With r2SCAN+SOC, we obtain for the (10-11) surface of MgZr2 (C2/m) (10.9 Å film) a work function of 3.79 eV.